First-principles data

PW91 gives PdNi3 [Cmmm, no. 65] a density of states within about 0.2 eV of the Fermi level of 1.569 states/eV per atom, a mean Fermi velocity of 2.480 10⁵ m/s, a spin polarisation near the Fermi level of -78.79 % and a largest spin moment on one atom of 0.758 μB. DFT-PBE predicts that luzonite-type Ga0.75In0.25N has a formation energy of -0.40 eV per atom. DFT-PBEsol predicts that AgIn [Cmmm, no. 65] has a volume of 20.0 Å³ per atom. r²SCAN+D3(BJ) gives NbS2Cl2 [C2/m] (-2.4% uniaxial strain along [100]) a theoretical smallest direct gap of 1.668 eV.